First-principles data

An O atom (in C6H18N3O3Zr; bonded to C and O) of the adsorbed product of the step O-Zr(NMe2)3* + O3 → O-Zr(NMe2)2(NMeCH2-OOOH)* (earlier: Zr(NMe2)4 binds at O-H and loses NMe2 as HNMe2) on hydroxylated m-ZrO₂(1̄11) slab with 4.5 bridge-bonded OH per nm² of surface (coverage 0.75 per nm²) was studied in r²SCAN on r²SCAN+rVV10 geometries (remark: the product may have lower forms; less sure, as electrons probably drifted into a level that the hole pulls down), where its Bader charge of O with the core hole (hole charge included) equals -0.37 e and its change in adsorbate Bader electron population from the ground state to the core-hole state (overestimates electron transfer) equals 0.20.

Within r²SCAN on r²SCAN+rVV10 geometries, a surface O atom (bonded to Si, and to Al of the adsorbate; 0.3 Å below the adsorbate-free surface's top heavy atom) beside the adsorbed product of the step O-H* + AlEt3 → O-AlEt2* + C2H6 on α-cristobalite SiO₂(101) surface with 4.9 single silanol groups per nm² (coverage 0.61 per nm²) (remark: the product may have lower forms) is found to have an O Bader charge (ground state) of -1.63 e and a Bader charge of O with the core hole (hole charge included) of -0.90 e.

A surface O atom (bonded to 3 Al, and to Al of the adsorbate; 0.2 Å below the adsorbate-free surface's top heavy atom; one of 3 alike) beside reacted AlMe2(OiPr) (split into C4H10AlO (on Al and O) and CH3 (on Al)) on clean α-Al₂O₃(0001) slab (coverage 0.73 per nm²) was studied in r²SCAN on r²SCAN+rVV10 geometries (remark: other products may be lower), where its O Bader charge (ground state) equals -1.67 e, its Bader charge of O with the core hole (hole charge included) equals -0.96 e and its spread of initial-state O 1s binding-energy shifts over like sites (maximum minus minimum) equals 0.25 eV.

A F–H defect pair (Fᵢ–Hᵢ) in cubic In₂O₃ (charge 0) was studied in r2SCAN meta-GGA, where its Bader partial charge q on one oxygen atom lying 3.7 Å from the defect center equals -1.29 e, its Bader partial charge q on one oxygen atom lying 3.9 Å from the defect center equals -1.27 e, its Bader partial charge q on one indium atom lying 4.0 Å from the defect center equals 1.97 e, its Bader partial charge q on one indium atom lying 4.1 Å from the defect center equals 1.92 e, its Bader partial charge q on one oxygen atom lying 4.9 Å from the defect center equals -1.28 e and its Bader partial charge q on one indium atom lying 5.9 Å from the defect center equals 1.94 e.